PdNiGe (space group P4/nmm), substitutional arsenic on the germanium site, on 1 of 8 sublattice sites
functional: PBEsol
N(E) within ~0.4 eV of E_F: 0.322 states/eV per atom

ScRuIn (space group P-62m), (10-10) surface, 17.5 Å film
functional: PET-MAD-S 1.6 (machine-learned potential)
surface energy σ: 1.51 J/m^2

Pd₈InAl₂ (space group C2/m), (100) surface, film 19.3 angstroms in thickness
functional: PET-OMat-S (machine-learned potential)
surface energy σ: 1.51 J/m^2

Mg₂Rh₅B₄ (space group Fmmm), substitutional nitrogen on the boron site, 25% N substitution
functional: r2SCAN
cell length a: 5.356 angstrom
cell parameter along the b axis: 9.495 angstrom
lattice parameter c: 11.03 angstrom
mean dopant–neighbour distance over the 5 closest atoms: 2.066 angstrom
relative variation of the volume per atom: -0.522 %

V₃Ga₂, thin (100)-oriented layer, around 10 angstroms thick, outermost gallium swapped out for aluminum
functional: PBEsol
N(E) within ~0.2 eV of E_F: 0.911 states/eV per atom
electron spin polarization in an energy window around E_F: -5.67 %
largest on-site spin moment: 0.110 μB

W₂Ir₅Pt (space group Amm2)
functional: r2SCAN
N(E) within ~0.4 eV of E_F: 0.636 states/eV per atom

Ni₂PtF₈, thin (001)-oriented layer, ~8 Å thick, indexed on the ordered crystal's axes, outermost F replaced by H
functional: r2SCAN
magnetization M: 0.36 μB per atom

ZrTi3Ni4Ge4 (space group P-43m)
functional: PBEsol
hole effective mass m_h* harmonically averaged over directions: 0.805 m₀
arithmetic mean of the Voigt and Reuss shear moduli: 89.28 GPa
isotropic Young's modulus in the Voigt–Reuss–Hill (VRH) scheme: 225.3 GPa
maximum phonon frequency at Γ (simulation cell): 296.1 cm-1
energy relative to the composition-weighted average of TiNiGe and ZrNiGe in their F-43m forms: 15.82 meV per atom
ν_VRH: 0.262

RhPCl₂ (space group P3m1)
functional: vdW-DF2
remark: without LO-TO splitting
maximum zone-center phonon frequency (no LO-TO splitting): 543 cm-1

Zr₃Au₂Al (space group Fd-3m), substitutional zinc on the gold site, on 1 of 8 sublattice sites
functional: r2SCAN
calculated HOMO-LUMO energy gap ΔE_HL: 0.000 eV

Cs₂PbCl₂Br₂ (space group I4/mmm), (100) surface, film 8.4 angstroms in thickness
functional: r2SCAN
calculated band gap: 3.16 eV

CaMgAg4Au (space group I-4m2)
functional: r2SCAN+D3(BJ)-ATM+SOC
E_f: -0.27 eV atom⁻¹